Sr3BiBr3 (space group Pm-3m) by DFT (PBEsol) => K0 27 GPa
TiRuAl2 (space group P4/mmm) by DFT (r2SCAN) => E_form -0.58 eV per atom
MgNdPtGe2 (space group I-4m2) by LDA+U => density of states within about 0.2 eV of the Fermi energy 1.069 states/eV per atom, spin polarisation of the electronic states near the Fermi level 75.67 %, largest local magnetic moment (spin contribution) 3.226 Bohr magnetons
CoPt2Pd2 (space group I4mm) by PBEsol+DMFT => largest lasting magnetic moment of any d shell in the paramagnetic regime 1.657 Bohr magnetons, largest instantaneous d-electron local moment 1.947 Bohr magnetons, effective mass enhancement 2.815
Cd2Pb2SSe3 (space group P3m1) by DFT (PBEsol) (remark: without LO-TO splitting) => top zone-centre optical mode 217 cm-1
ZnCdHg3STe4 (space group Cm) by MACE-MPA-0 (machine-learned potential) => Voigt–Reuss–Hill shear modulus 14.84 GPa, Young's modulus (Voigt–Reuss–Hill average) 39.28 GPa, max. Γ phonon freq. (computed cell) 234.6 cm-1, energy of mixing ΔE_mix (reference states: Cd2Hg3STe4 and Zn2Hg3STe4, both in space group Cm) 1.645 meV atom⁻¹, ν_VRH 0.323, isotropic aggregate VP 2.937 km/s
HgSc2Se2Te2 (space group C2), +3% biaxial strain in the (001) plane by r2SCAN+D3(BJ) => calculated electronic band gap 1.30 eV
PtNi5 (space group P-6m2) by MS-B86bl (remark: doubtful: the cell isn't fully relaxed) => total magnetic moment per atom 0.65 μB/atom